Calculated properties

Ti2Ta2C3 (space group C2/m), on the lattice of Cr2Ta2C3 / r2SCAN / average DOS within approximately ±0.2 eV of the Fermi level: 0.192 states/eV per atom
tetragonal Hg3Mg3S4Se2 (space group No. 99) / r2SCAN / V/N: 21 A^3/atom
rhombohedral AsB2Sb (space group No. 160), uniaxially strained by -1.5% along [1-100] / LDA / E_strain: 2.930 meV per atom / uniaxial stress σ (positive in tension): -3.930 GPa
hexagonal In3Ir2Sc3 (space group No. 189), keeping the Ti3Ir2In3 lattice / PBEsol / 300 K lattice-scattering resistivity in the basal plane: 33.38 μΩ·cm / phonon-limited resistivity along the c axis at 300 K: 14.67 μΩ·cm / electron-phonon coupling parameter: 0.372 / electron mean free path at 300 K: 6.244 nm
CsK2TlCl4 (space group P2/m) / LDA / E_f: -1.8 eV atom⁻¹
HgMg3O4 (space group P-4m2) / AM05 / V/N: 13 A^3/atom
orthorhombic AlNbO4 (space group No. 65) / PBEsol / me*: 0.84 m_e
monoclinic CScY (space group No. 10) / PET-OMat-S (machine-learned potential) / V/N: 20 A^3/atom
tetragonal AsSiSrZn2 (space group No. 107) / optB88-vdW / V/N: 21 A^3/atom
zircon (O4SiZr), +2% (110) biaxial strain, out-of-plane dimension fixed / TPSSh / calculated minimum direct band gap: 5.844 eV
orthorhombic Fe2V (space group No. 71) / PBEsol (remark: doubtful) / V/N: 11 A^3/atom
tetragonal AsNb (space group No. 109), sheared by +1.8% between the [100] and [001] axes / r2SCAN / E_strain: 1.397 meV per atom / stress in shear: 1.440 GPa
rhombohedral Cs4SeTe (space group No. 166) / PET-OMat-S (machine-learned potential) / C44: 4.97 GPa / Poisson's ratio (Voigt–Reuss–Hill average): 0.340 / longitudinal wave velocity of the polycrystalline aggregate: 2.091 km/s / polycrystalline shear wave velocity: 1.029 km/s / θD from the mean sound velocity: 89.86 K
tetragonal CuHf3Ru2 (space group No. 123) / r2SCAN / V/N: 17 A^3/atom
Ca3TaN3 (space group Cmcm) / r2SCAN (remark: doubtful: two programs disagree under PBEsol) / average ε∞: 8.763 / orientationally averaged refractive index in the long-wavelength limit: 2.960
cubic Br2Cd (space group No. 225) / PET-MAD-S 1.6+D3(BJ) (machine-learned potential) / V/N: 27 A^3/atom
tetragonal BaHLiS (space group No. 129) / PBEsol / direction-averaged hole mass mh (harmonic mean): 0.659 m_e / G_VRH: 17.63 GPa / isotropic Young's modulus in the Voigt–Reuss–Hill (VRH) scheme: 45.33 GPa / C11: 71.81 GPa / C12: 57.26 GPa
monoclinic Mo2S5SeSn (space group No. 8), -3% (001) biaxial strain, out-of-plane dimension fixed / r2SCAN+rVV10 / nearest-neighbor distance averaged over all atoms: 2.444 angstrom / d_min(Mo–first shell): 2.364 angstrom / longest Mo–X distance (X = first-shell neighbor): 2.771 angstrom
cubic S8SiSn6 (space group No. 216) / rVV10 / E_f: -0.5 eV atom⁻¹
trigonal Cd2PbSTe2 (space group No. 156) / HSE06 / calculated minimum direct band gap: 2.018 eV
orthorhombic MgO4Zn3 (space group No. 65), ε = -3.6% along [100], all other strain components zero / r2SCAN / E_strain: 12.61 meV per atom / uniaxial stress σ (positive in tension): -12.48 GPa
rhombohedral BiBr6KNa2 (space group No. 146), (0001) in-plane biaxial strain of +1.6% / MACE-MPA-0 (machine-learned potential) / E_strain: 1.285 meV per atom / average in-plane stress (tensile positive): 0.365 GPa
orthorhombic Co5IrNb2 (space group No. 38) / r2SCAN / volumetric mass density: 11.34 g cm⁻³ / nearest-neighbor distance averaged over all atoms: 2.492 angstrom / lattice parameter a: 4.180 angstrom / cell parameter along the b axis: 5.235 angstrom / c lattice constant: 9.000 angstrom / average of the 12 shortest interatomic distances from the Nb site: 2.614 angstrom
tetragonal Cu4O4PbSr (space group No. 119) / r2SCAN+rVV10 / E_f: -1.1 eV atom⁻¹